Crystal  Case  Functional  Remark  Result
N₂H₄* + F* → NH₂NH* + HF* on Mo(110) predosed to 10.7 F per nm²  A = 1.12 nm²  harmonic transition-state theory on optB88-vdW//rev-vdW-DF2  the same calculation in rev-vdW-DF2 missed its lab check on clean surfaces' barriers; the layer rearranges into a higher form than its reference, and a lower one may exist; the layer has a lower arrangement that the search missed  common logarithm of the rate constant of the forward reaction in s⁻¹ per site, at 200 °C and unit coverages -0.2; common logarithm of the rate constant of the forward reaction in s⁻¹ per site, at 300 °C and unit coverages 2.1; common logarithm of the rate constant of the forward reaction in s⁻¹ per site, at 400 °C and unit coverages 3.7
CH₃CHCH(ads) → CH₂CHCH(ads) + H(ads) on TiN(100) with mixed N/Ti termination  -  harmonic transition-state theory on RPBE//rev-vdW-DF2  -  log10 of the rate constant of the forward reaction in s⁻¹ at 200 °C -3.0; log10 of the rate constant of the forward reaction in s⁻¹ at 300 °C -0.4; log10 of the rate constant of the forward reaction in s⁻¹ at 400 °C 1.4; log10 of the reverse rate constant in s⁻¹ at 300 °C, per site at unit coverages 7.8
dissociation of adsorbed SiH(CH₃)₃ into adsorbed Si(CH₃)₃ and H on Cu(111)  -  harmonic transition-state theory on RPBE//rev-vdW-DF2  the reactant is unbound in this method, so this means little  log10 of the rate constant of the forward reaction in s⁻¹ at 200 °C 6.9; log10 of the rate constant of the forward reaction in s⁻¹ at 300 °C 7.8; log10 of the rate constant of the forward reaction in s⁻¹ at 400 °C 8.4
the reaction cyclo[C(CHC)CCHCHCH]* → cyclo[C(CHC)CCCHCH]* + H* on Ir(111)  -  harmonic transition-state theory on r2SCAN+rVV10//rev-vdW-DF2  the same calculation in rev-vdW-DF2 missed its lab check on barriers  log10 of the rate constant of the forward reaction in s⁻¹ at 200 °C 3.0; log10 of the rate constant of the forward reaction in s⁻¹ at 300 °C 5.0; log10 of the rate constant of the forward reaction in s⁻¹ at 400 °C 6.4; log10 of the reverse rate constant in s⁻¹ at 300 °C, per site at unit coverages 7.6
the reaction NH3* + O* → NH2* + OH* on Si-terminated tetragonal MoSi2(112)  -  harmonic transition-state theory on RPBE//rev-vdW-DF2  the surface itself rearranges; the barrier may be too low, as DFT didn't follow the whole path; a lower minimum lies just before the saddle  common logarithm of the rate constant of the forward reaction in s⁻¹ per site, at 200 °C and unit coverages 10.3; common logarithm of the rate constant of the forward reaction in s⁻¹ per site, at 300 °C and unit coverages 10.5; common logarithm of the rate constant of the forward reaction in s⁻¹ per site, at 400 °C and unit coverages 10.7
reaction Ru(cymene)(tmm)* → Ru(cyclo[C(C(CH3)2)CHCHC(CH3)CHCH])(tmm)* + H* on Ru(0001)  cymene: p-cymene, tmm: trimethylenemethane  harmonic transition-state theory on r2SCAN+rVV10//rev-vdW-DF2  the same calculation in rev-vdW-DF2 missed its lab check on barriers  log10 of the rate constant of the forward reaction in s⁻¹ at 200 °C 11.9; log10 of the rate constant of the forward reaction in s⁻¹ at 300 °C 12.0; log10 of the rate constant of the forward reaction in s⁻¹ at 400 °C 12.2; log10 of the reverse rate constant in s⁻¹ at 300 °C, per site at unit coverages -18.4; log10 of the reactive uptake coefficient per gas-surface collision at T = 300 °C 0.0
CH₂NH(a) → CH₂(a) + NH(a) on the Si-terminated (111) surface of TiSi₂ with the C54 structure  -  harmonic transition-state theory on optB88-vdW//rev-vdW-DF2  the same calculation in rev-vdW-DF2 missed its lab check on barriers  log10 of the rate constant of the forward reaction in s⁻¹ at 200 °C 2.1; log10 of the rate constant of the forward reaction in s⁻¹ at 300 °C 4.1; log10 of the rate constant of the forward reaction in s⁻¹ at 400 °C 5.6; log10 of the reverse rate constant in s⁻¹ at 300 °C, per site at unit coverages 1.1; log10 of the reactive uptake coefficient per gas-surface collision at T = 300 °C -0.1
SiCl₂CH₂CHCH₂(ads) → SiClCH₂CHCH₂(ads) + Cl(ads) on CoSi(100) with mixed Co/Si termination  -  harmonic transition-state theory on RPBE//rev-vdW-DF2  -  log10 of the rate constant of the forward reaction in s⁻¹ at 200 °C 6.4; log10 of the rate constant of the forward reaction in s⁻¹ at 300 °C 7.4; log10 of the rate constant of the forward reaction in s⁻¹ at 400 °C 8.2; log10 of the reverse rate constant in s⁻¹ at 300 °C, per site at unit coverages 9.4
breakdown of CH₂NH already adsorbed on cobalt (0001) into CH₂* and NH*  -  harmonic transition-state theory on rev-vdW-DF2  this method missed its lab check on barriers  log10 of the rate constant of the forward reaction in s⁻¹ at 200 °C 5.0; log10 of the rate constant of the forward reaction in s⁻¹ at 300 °C 6.5; log10 of the rate constant of the forward reaction in s⁻¹ at 400 °C 7.5; log10 of the reverse rate constant in s⁻¹ at 300 °C, per site at unit coverages 2.0; log10 of the reactive uptake coefficient per gas-surface collision at T = 300 °C 0.0
conversion of ZnCl* + H* to Zn* + HCl* over the rhodium (111) surface  -  harmonic transition-state theory on optB88-vdW//rev-vdW-DF2  the same calculation in rev-vdW-DF2 missed its lab check on barriers; no saddle, and the path may rise further  common logarithm of the rate constant of the forward reaction in s⁻¹ per site, at 200 °C and unit coverages 0.0; common logarithm of the rate constant of the forward reaction in s⁻¹ per site, at 300 °C and unit coverages 2.4; common logarithm of the rate constant of the forward reaction in s⁻¹ per site, at 400 °C and unit coverages 4.1; log10 of the reverse rate constant in s⁻¹ at 300 °C, per site at unit coverages 12.6
the reaction TiHCl3* → TiCl3* + H* on Al-terminated γ-TiAl(110)  -  harmonic transition-state theory on optB88-vdW//rev-vdW-DF2  the same calculation in rev-vdW-DF2 missed its lab check on barriers  log10 of the rate constant of the forward reaction in s⁻¹ at 200 °C 8.0; log10 of the rate constant of the forward reaction in s⁻¹ at 300 °C 9.0; log10 of the rate constant of the forward reaction in s⁻¹ at 400 °C 9.7; log10 of the reverse rate constant in s⁻¹ at 300 °C, per site at unit coverages 8.4
the reaction Al(CH3)I* → Al(CH3)* + I* on Al-terminated θ-CuAl2(001)  -  harmonic transition-state theory on optB88-vdW//rev-vdW-DF2  the same calculation in rev-vdW-DF2 missed its lab check on barriers  log10 of the rate constant of the forward reaction in s⁻¹ at 200 °C 9.7; log10 of the rate constant of the forward reaction in s⁻¹ at 300 °C 10.3; log10 of the rate constant of the forward reaction in s⁻¹ at 400 °C 10.7; log10 of the reverse rate constant in s⁻¹ at 300 °C, per site at unit coverages 12.4